Task: estimate the r²SCAN result for La$_{2}$Ir$_{4}$InSb$_{3}$ (P$\bar{4}$m2).
Answer: average Bader volume per La atom 21.7 Å^3, average Bader volume per Ir atom 23.8 Å^3, average Bader volume per In atom 17.3 Å^3 and average Bader volume per Sb atom 20.3 Å^3

Task: estimate the r2SCAN+rVV10 result for NaTlSrI$_{4}$ (Imma).
Answer: shortest Na–I bond length 3.14 Å, shortest Sr–I bond length 3.21 Å and shortest Tl–I bond length 3.39 Å

Q: What does r²SCAN give for DyCoGa (Pnma) (remark: 4f moments left out)?
A: The log-log slope of magnetic moment versus volume is 1.57 and the K is 81.2 GPa.

Q: What does r2SCAN+rVV10 shifted to the HSE06 gap give for Rb$_{2}$NiPt$_{2}$Se$_{4}$ (Fmmm)?
A: The index of refraction for a-polarized light (589 nm) is 2.93, the refractive index along the b axis at 589 nm is 2.92 and the n (E ∥ c, λ = 589 nm) is 2.80.

Task: estimate the r2SCAN+rVV10 result for Sr2PbCdCl8 (P2/m).
Answer: mean atomic volume 29.7 Å³ per atom

Q: What does r2SCAN shifted to the HSE06 gap give for Gd3(BO3)2F3 (C2/c)?
A: The refractive index n (λ → ∞) is 1.72, the high-frequency relative permittivity is 2.96, the n(589 nm) is 1.73, the zero-frequency electronic birefringence Δn(0) is 0.027, the optical anisotropy Δn (589 nm) is 0.027 and the V$_{d}$ is 86.

Task: estimate the r2SCAN+rVV10 result for NpSe$_{2}$Cl$_{2}$ (C2/m).
Answer: maximum spin moment within an atomic sphere 3.16 μ_B

Task: estimate the r2SCAN+rVV10 result for TlScGeCl$_{6}$ (P312).
Answer: electric field gradient V$_{zz}$ at Ge 0.30 ×10²¹ V/m², electric field gradient asymmetry η at the germanium nucleus 0.00, magnitude of the Ge quadrupole coupling constant 1.43 MHz, highest-frequency Ge NQR line 0.238 MHz, electric field gradient V$_{zz}$ at Cl -6.42 ×10²¹ V/m² and electric field gradient asymmetry η at the chlorine nucleus 0.38